Computed values

2H-aluminium nitride, Ca–Ge defect pair (Ca_Al–Ge_Al), charge -1, spin 1/2, about C1 symmetry, nucleus: Al with 4 N at 1.88 to 1.90 Å, 5.15 Å from the atom with the most spin / HSE06 (remark: this charge is never the stable one) / ²⁷Al nuclear quadrupole coupling constant (NQCC) 1.89 MHz / quadrupolar asymmetry parameter ηQ 0.63 / Voronoi spin population of the atom 0.004 electrons / local s-channel spin population (PAW-sphere projection) 0.002 electrons / local p-channel spin population (PAW-sphere projection) 0.001 electrons
theta-aluminum(III) oxide, H–H defect pair (H_i–H_i), charge +1, spin 1/2, about C1 symmetry, nucleus: Al with 6 O at 1.85 to 2.01 Å, 3.99 Å from the atom with the most spin / PBEsol on HSE06 geometries (remark: this charge is never the stable one) / ²⁷Al nuclear quadrupole coupling constant (NQCC) 3.13 MHz / Voronoi spin population of the atom 0.006 electrons